Simulation summary

Task: estimate the a hydrogen-like model (on r²SCAN's band mass) result for interstitial H in RhSb2 [P21/c] (remark: a hydrogen-like estimate).
Answer: E<sub>C</sub> − E<sub>D</sub> 0.01 eV and energy separation between the deepest defect level and the nearest band edge 0.01 eV

Q: What does r²SCAN, against HSE06's band edges give for interstitial C in Pb5Zr2Ti3O15 [Pmm2]?
A: The E<sub>C</sub> − E<sub>D</sub> is 1.01 eV, the acceptor transition level relative to the valence band maximum is 2.34 eV and the energy separation between the deepest defect level and the nearest band edge is 1.01 eV.

Task: estimate the r²SCAN, against HSE06's band edges result for Sb on S's site in Ag2Ga2SeS3 [C2].
Answer: E<sub>C</sub> − E<sub>D</sub> 1.53 eV, acceptor transition level relative to the valence band maximum 1.42 eV and energy separation between the deepest defect level and the nearest band edge 0.61 eV

Q: What does r²SCAN, against HSE06's band edges give for an iridium substitutional on silicon (Ir<sub>Si</sub>) in MgZnSi<sub>2</sub>As<sub>4</sub> [I-4]?
A: The E<sub>C</sub> − E<sub>D</sub> is 1.06 eV, the acceptor transition level relative to the valence band maximum is 1.18 eV and the energy separation between the deepest defect level and the nearest band edge is 0.75 eV.

Q: What does r²SCAN, against HSE06's band edges give for Sb on Ge's site in Cd2Ge2AsP3 [C2]?
A: The E<sub>C</sub> − E<sub>D</sub> is 0.08 eV and the energy separation between the deepest defect level and the nearest band edge is 0.08 eV.

Q: What does r²SCAN, against HSE06's band edges give for an iron substitutional on germanium (Fe<sub>Ge</sub>) in Ca<sub>2</sub>Ge<sub>7</sub>O<sub>16</sub> [P-4b2]?
A: The E<sub>C</sub> − E<sub>D</sub> is 3.45 eV, the acceptor transition level relative to the valence band maximum is 2.70 eV and the energy separation between the deepest defect level and the nearest band edge is 2.36 eV.

Task: estimate the r²SCAN, against HSE06's band edges result for V on B's site in chalcopyrite CuBSe2 [I-42d].
Answer: E<sub>C</sub> − E<sub>D</sub> 2.05 eV, acceptor transition level relative to the valence band maximum 1.75 eV and energy separation between the deepest defect level and the nearest band edge 0.64 eV

Q: What does r²SCAN, against HSE06's band edges give for hydrogen in an interstitial position (H<sub>i</sub>) in BeSnP<sub>2</sub> [I-42d]?
A: The E<sub>C</sub> − E<sub>D</sub> is 0.39 eV, the energy separation between the deepest defect level and the nearest band edge is 0.39 eV, the acceptor transition level relative to the valence band maximum is 1.25 eV and the formation energy of H_i⁺ at the VBM is 0.92 eV.

Task: estimate the a hydrogen-like model (on r²SCAN+rVV10's band mass) result for lithium in an interstitial position (Li<sub>i</sub>) in α-arsenic tritelluride [C2/m] (remark: a hydrogen-like estimate).
Answer: E<sub>C</sub> − E<sub>D</sub> 0.00 eV and energy separation between the deepest defect level and the nearest band edge 0.00 eV

Q: What does r²SCAN, against HSE06's band edges give for beryllium in an interstitial position (Be<sub>i</sub>) in calcium orthogermanate [Pnma]?
A: The E<sub>C</sub> − E<sub>D</sub> is 2.01 eV and the energy separation between the deepest defect level and the nearest band edge is 2.01 eV.

Task: estimate the r²SCAN+rVV10, against HSE06's band edges result for an osmium substitutional on selenium (Os<sub>Se</sub>) in Au<sub>2</sub>(SeO<sub>3</sub>)<sub>2</sub>(SeO<sub>4</sub>) [Cmc2<sub>1</sub>].
Answer: E<sub>C</sub> − E<sub>D</sub> 0.55 eV, energy separation between the deepest defect level and the nearest band edge 0.57 eV, peak emission energy E<sub>em</sub> of the defect 1.68 eV and classical capture barrier height in the configuration coordinate diagram 1.69 eV

Task: estimate the r²SCAN, against HSE06's band edges result for a titanium substitutional on molybdenum (Ti<sub>Mo</sub>) in Y<sub>6</sub>MoO<sub>12</sub> [R-3].
Answer: E<sub>C</sub> − E<sub>D</sub> 2.72 eV, acceptor transition level relative to the valence band maximum 1.24 eV and energy separation between the deepest defect level and the nearest band edge 1.24 eV